Simulation summary

compound, space group, system, method, result
Sc₂Rh₆B (111), No. 225, 18.3 Å film, GGA-PBEsol, vacuum work function 4.68 eV
InAl₃As₂Sb₂, No. 35, "neutral indium vacancy, 32-atom cell, from the pure elements", r2SCAN+D3(BJ), formation energy E_f 3.01 eV
CuInGa3, P21/m, -, SevenNet-0 (machine-learned potential), volume per atom 18.9 A^3/atom
CoSeBr, Pmmn, "sheet, 1 layer", rVV10, vacuum work function 5.85 eV
FeBi₂, No. 140, "cadmium dopant on a bismuth site, 1 in 16", PBEsol+DMFT, maximum PM-phase persistent d-shell moment 2.092 μ_B; largest unscreened (instantaneous) d-shell local moment 2.454 μ_B
Ag2SiSe3, Cmc21, "(100) surface, 18.0 Å film", DFT-LDA, EA 4.69 eV
MgPt₂Zn₂Ga₂ (112̄0), No. 166, 4.3 Å film, SevenNet-0 (machine-learned potential), γ_surf 0.85 J/m²
Sr₂Ga₃ (100), No. 43, 15.6 Å film, r²SCAN, mean distance to the closest neighbouring atom 2.842 Å; extent of the slab's atomic coordinates along the surface normal 15.00 Å; shortest interatomic contact 2.511 Å
BaRh2Zn, R-3m, -, HISS+SOC, calculated E_g 0.00 eV
Mg₂SeI₂, No. 164, "two-dimensional structure, 3 layers", rVV10, cleavage energy 0.29 J/m²
Cd₄HgS₂TeSe₂, No. 8, -, r²SCAN, ΔE_f -0.60 eV/atom
ScZrSi (100), No. 129, 4.0 Å film, HSE, vacuum work function 3.02 eV